Task: estimate the DFT-r2SCAN result for rocksalt ZrN (No. 225).
Answer: vibrational free energy (50 K) 61 meV/atom, vibrational free energy (100 K) 60 meV/atom, vibrational free energy (200 K) 51 meV/atom, vibrational free energy (298 K) 35 meV/atom, vibrational free energy (600 K) -53 meV/atom and vibrational free energy (1000 K) -225 meV/atom